We ran DFT-r2SCAN on TiCu4Cd (space group F-43m) and found that its ν (Hill average) is 0.293, its polycrystalline longitudinal sound velocity is 5.266 km/s, its shear sound speed (polycrystalline) is 2.847 km/s and its elastic Debye temperature θD is 397.0 K. When Ba2ScBiO6 (space group Fm-3m) is calculated with DFT-PBEsol, the ν (Hill average) is 0.240, the polycrystalline longitudinal sound velocity is 5.913 km/s, the shear sound speed (polycrystalline) is 3.457 km/s and the elastic Debye temperature θD is 467.3 K. When IrSe2 (space group Pa-3) is calculated with DFT-HSE06, the ν (Hill average) is 0.308, the polycrystalline longitudinal sound velocity is 4.798 km/s, the shear sound speed (polycrystalline) is 2.529 km/s and the elastic Debye temperature θD is 320.9 K. When NaCl-type KH is calculated with PBEsol+D3(BJ), the ν (Hill average) is 0.205, the polycrystalline longitudinal sound velocity is 4.533 km/s, the shear sound speed (polycrystalline) is 2.762 km/s and the elastic Debye temperature θD is 332.5 K.